Calculated properties

compound & symmetry & case & functional & remark & result \\
\hline
Nb5Cr4Al & P4/mmm & (110) surface, 8.8 Å film & SevenNet-0 (machine-learned potential) & - & surface energy 2.58 J/m2 \\
Zr3Ti2Ag & P4/mmm & - & WC & doubtful: it includes the strain energy of another functional's geometry & formation energy -0.03 eV/atom \\
Cu6Zn & No. 148 & (10-11) slab, 4.2 Å film & vdW-DF3-opt2 & - & density of states within about 0.2 eV of the Fermi level 0.329 states/eV per atom \\
CaCuAl & No. 62 & (100) slab, 14.0 Å film & r2SCAN+D3(BJ)-ATM & - & work function 3.92 eV \\
HgZn5S3Se3 & No. 6 & neutral Hg antisite on the S site (next to 4 Zn), 24-atom cell, from the pure elements & PET-MAD-S 1.6 (machine-learned potential) & - & formation energy 4.03 eV \\
CrOCl & No. 59 & isolated sheet, 2 layers & r2SCAN+rVV10 & - & largest spin moment on one atom 2.910 μB \\
LaO2 & No. 12 & (010) slab, 10.2 Å film & DFT-HSE06 & - & theoretical smallest direct gap 3.701 eV \\
TiNb2Ge & Cmcm & - & PET-MAD-S 1.6 (machine-learned potential) & - & highest zone-centre vibration of the computed cell 261.9 cm⁻¹; energy of mixing from Ti3Ge and Nb3Ge in the Cmcm structure 40.98 meV/atom \\
AgCuS & No. 62 & (100) slab, 7.9 Å film & PET-OMat-S (machine-learned potential) & - & surface energy 0.55 J/m2 \\
CaHOF & No. 31 & (100) slab, 10.6 Å film & DFT (LDA) & - & electron affinity 1.95 eV \\
MgCdZn2Te4 & Amm2 & Hg substituting for Zn, 1 in 8 & r2SCAN+SOC & doubtful: it includes the strain energy of another functional's geometry & substitution energy 0.64 eV \\
YScTe3 & No. 11 & (010) slab, 4.2 Å film & optPBE-vdW & - & ionization energy 5.76 eV \\
AgCu2Sn4 & No. 166 & - & DFT-PBEsol & - & formation energy -0.03 eV/atom \\
NbTeSeI2 & No. 12 & isolated sheet, 1 layer & HSE06+D3 & - & theoretical smallest direct gap 2.022 eV \\
Cd2Zn3Se5 & I-4m2 & Ga substituting for Zn (site 1 of 2), 1 in 9 & DFT-HSE06 & - & theoretical widest gap near the Fermi level 1.581 eV; theoretical gap between filled and empty levels 0.000 eV \\
PtPS & P213 & (001) surface, 8.7 Å film & DFT-PBEsol & - & surface energy 0.47 J/m2 \\
LiScPdSn & No. 216 & (110) slab, 11.4 Å film & DFT (LDA) & doubtful: it includes the strain energy of another functional's geometry & surface energy 1.52 J/m2 \\
Cs2PtBi2 & No. 63 & - & PBE0 & - & theoretical band gap 1.63 eV \\
PtTe5 & - & thin (100)-oriented layer, about 10 Å thick, with S for the outermost Te & DFT-HSE06 & doubtful & work function 5.91 eV \\
KAlSTe & No. 24 & - & PET-OMAD-S (machine-learned potential) & - & bulk modulus 25 GPa \\
ordered Mg0.25Cd0.75S0.5Se0.5 & No. 160 & neutral Mg vacancy, 32-atom cell & DFT-HSE06 & - & theoretical widest gap near the Fermi level 1.573 eV; theoretical gap between filled and empty levels 0.000 eV; net spin moment of the cell 2 μB; largest spin moment on one atom 0.363 μB \\
Rb2CdNiF6 & Fm-3m & In substituting for Ni, 1 in 4 & r2SCAN+rVV10 & not the ground state; doubtful: the moment doesn't fit the electron count, so bands are partly filled on this k-mesh & net spin moment of the cell 5.519 μB; largest spin moment on one atom 1.676 μB \\
Hg3S2Se & No. 8 & neutral Se vacancy, 36-atom cell & PBE0 & - & theoretical widest gap near the Fermi level 1.869 eV; theoretical gap between filled and empty levels 1.869 eV \\
SrMgPd2 & No. 166 & (11-20) slab, 9.0 Å film & DFT-r2SCAN & - & surface energy 0.92 J/m2 \\